Computed values

HSE06 gives K on Al's site in wurtzite AlN [P63mc] (charge -1, spin 1/2, about Cs symmetry, nucleus: K with 5 N at 2.29 to 3.10 Å, part of the defect, 2.29 Å from the atom with the most spin) (remark: the isotropic part lacks core polarization) a ³⁹K isotropic hyperfine coupling constant A_iso of 13.9 MHz and an anisotropic ³⁹K hyperfine constant b (A∥ = a + 2b) of 7.45 MHz.